* amorphous SiO₂ with 4.1 OH/nm², band of the torsion of OH bonded to Si (one mode per cell) at the reacting site before the step O-H* + O-Hf(C5H5)(NMe2)2* → (O)2Hf(C5H5)(NMe2)* + HNMe2 (earlier: HfCp(NMe2)3 binds at O-H and loses NMe2 as HNMe2), slab model with a cell area of 1.5 nm²: rev-vdW-DF2 (remark: not checked against measurements; one small patch, and a learned potential made the glass) surface-normal component of the infrared intensity per cell 0.6 km/mol